DFT results

[DFT-r2SCAN] Ni7GaBi2As2 (space group I4/mmm): hyperbolic window width = 0.00 eV, absorptive part ε_2 of the interband dielectric function averaged from 800 to 2500 nm = 53
[DFT-r2SCAN] Y2Zr3Si4 (space group P2_1/c): elastic tensor component C44 = 74.4 GPa, elastic tensor component C55 = 71.1 GPa, elastic tensor component C66 = 93.6 GPa, elastic tensor component C15 = 2.5 GPa, elastic tensor component C25 = -0.1 GPa, elastic tensor component C35 = -14.6 GPa
[r²SCAN+U+rVV10] TlNiInBr6 (space group P312): hull distance = 41 meV per atom, mass density = 5.00 g cm⁻³, E_form (SOC) = -0.826 eV per atom
[DFT-r2SCAN] Ta6VFe5 (space group Cmmm): Ta–Fe nearest-neighbor distance = 2.63 Å, Ta–V nearest-neighbor distance = 2.68 Å
[DFT-HSE06] BaNbF6 (space group R-3m): largest sphere-integrated Nb moment magnitude = 0.50 Bohr magnetons
[r²SCAN + SOC] RbTl3Br6 (space group P2_1/c): valence-band spin splitting = 0.00 meV, valence-band linear Rashba/Dresselhaus spin-splitting coefficient = 0.00 eV Å, conduction-band spin splitting = 0.00 meV, coefficient α of the linear-in-k spin splitting in the conduction band = 0.00 eV Å
[DFT-r2SCAN] BaCu2Sn2 (space group P4/nmm): resistivity–mean free path product along the worst axis = 24.9 ×10⁻¹⁶ Ω m²
[DFT-r2SCAN] CuAuGa4 (space group P4/mmm): Cu–Ga nearest-neighbor distance = 2.49 Å, Au–Ga nearest-neighbor distance = 2.64 Å
[DFT-r2SCAN] Fe3Ni (space group P4/mmm) (remark: metallic, and in good metals electrons carry most of the heat): B/G = 2.28, longitudinal speed of sound = 6.03 km/s, S-wave velocity V_S = 3.17 km/s, average speed of sound = 3.55 km/s, Debye temperature (Θ_D) = 467 K, minimum lattice thermal conductivity = 1.3 W m⁻¹ K⁻¹
[DFT-r2SCAN] Pd3Ag4Au2 (space group C2/m): DOS(E_F) (with SOC) = 0.25 per eV per atom
[DFT-r2SCAN] MnC4N6 (space group Pnnm): average spin moment per Mn atom including induced moments = 5 Bohr magnetons
[DFT-r2SCAN] YSc2RhAl3Si2 (space group Amm2): ε″ (interband, 0.5 eV) = 23, ε″ (interband, 0.75 eV) = 10, ε″ (interband, 1 eV) = 19, ε″ (interband, 1.25 eV) = 22, ε″ (interband, 1.5 eV) = 22, ε″ (interband, 2 eV) = 20
[DFT-r2SCAN] Ca2Ag4Ga3Sn (space group P-4m2): hyperbolic window width = 0.00 eV, absorptive part ε_2 of the interband dielectric function averaged from 800 to 2500 nm = 40
[DFT-r2SCAN] Ti2MnIn (space group P4/mmm): incompressibility = 90 GPa
[DFT-r2SCAN] YZr2 (space group Cmcm): orbital-resolved DOS at E_F for Y 4d (eV⁻¹ per Y atom) = 0.92, orbital-resolved DOS at E_F for Zr 4d (eV⁻¹ per Zr atom) = 0.68
[DFT-r2SCAN] Sc3Hf2NbN6 (space group C2/m): resistivity–mean free path product along the worst axis = 14.8 ×10⁻¹⁶ Ω m²